At the r²SCAN level, TaPd3Au (C2/m, #12) shows a mean interband ε2 from 800 to 2500 nm of 36.
According to r²SCAN, Rh2AuBi2 (P4/mbm, #127) has a mean interband ε2 from 800 to 2500 nm of 51.
According to r²SCAN, Y2InSi (P21/m) has a mean interband ε2 from 800 to 2500 nm of 18.
According to r²SCAN, ZrRhAl (P-62m, #189) has a mean interband ε2 from 800 to 2500 nm of 29.